## fluorine-modified monoclinic HfO2(-111) (formerly bare, O substituted by 2 F, 10.7 per nm²), recoil ejection of HfF2 from the surface, kick along the outward normal to the group HfF2 as a whole, which has 4 Hf-F bonds to the surface and whose Hf lies 1.63 Å below the highest atom, 1.31 nm² cell at 0 K, one trajectory after a recoil of 10.88 eV
r²SCAN molecular dynamics results
remark: may be off, as the trajectory didn't conserve energy well
outgoing polar angle θ_out of HfF4 at the point of escape: 16 °
lateral center-of-mass kinetic energy of HfF4 upon detachment from the surface: 0.22 eV
rotational and vibrational kinetic energy of HfF4 on leaving the surface: 1.05 eV
slab KE as the HfF4 fragment clears the surface: 0.78 eV
max atomic displacement (slab atoms, at the time of HfF4 escape): 1.13 Å